[HSE06] GaAlZn2Ag2S6 [P1]: ρ = 4.177 g/cm3, average nearest-neighbor distance ⟨d_NN⟩ = 2.314 Å, a-axis lattice constant = 6.762 Å, cell parameter along the b axis = 6.767 Å, unit-cell edge length c = 6.840 Å, avg. NN distance at the S site (4 neighbors) = 2.399 Å
[PET-MAD-S 1.6 (machine-learned potential)] HfSnSi2O8 [Cmm2] (remark: without LO-TO splitting): highest-frequency Γ mode without LO–TO splitting = 890 cm⁻¹